Task: estimate the r²SCAN50 result for PtHf3S2Se6 (space group P2/m) (under uniaxial strain of +1% in the [010] direction, other dimensions fixed).
Answer: computed minimum direct band gap 3.209 eV

Task: estimate the DFT (LDA) result for C6H18N8O6S2 (space group P-1).
Answer: computed minimum direct band gap 2.812 eV

Task: estimate the DFT-HSE06 result for CdAg3KC6N6 (space group P312) ((0001) in-plane biaxial strain of +0.5%).
Answer: computed minimum direct band gap 3.514 eV

Q: What does vdW-DF-C09 give for Ba2PbO2S2 (space group P21/m)?
A: The computed minimum direct band gap is 1.234 eV.